First-principles data

According to HSE06-D3//r²SCAN+rVV10, SiH2(NEt2)2 adsorbed on α-quartz SiO2(0001) with 9.7 geminal silanols per nm² (coverage 0.70 per nm², intact) (remark: the same calculation in r2SCAN+rVV10 missed its lab check) has an adsorption energy (negative if bound) of -0.80 eV.
According to RPBE-D3//r²SCAN+rVV10, SF4 adsorbed on Si(100)-(2×1), with one OH and one H on each dimer, and every OH on the same side of the row (coverage 0.85 per nm², intact) (remark: not checked against measurements; at best metastable, as a reacted form is lower in r2SCAN+rVV10) has an adsorption energy (negative if bound) of -0.37 eV.
According to r²SCAN+rVV10, iPrOH adsorbed on bare Ru(0001) (coverage 0.99 per nm², intact) (remark: this method missed its lab check) has an adsorption energy (negative if bound) of -1.10 eV.
At the HSE06-D3//r²SCAN+rVV10 level, PCl3 adsorbate on non-crystalline Al2O3 with an areal density of 7.2 OH groups per nm² (coverage 0.90 per nm², intact) (remark: not checked against measurements; one small patch, and a learned potential made the glass; the surface is metastable, as it has a lower form; at best metastable, as a reacted form is lower in r2SCAN+rVV10) shows an adsorption energy (negative if bound) of -0.83 eV.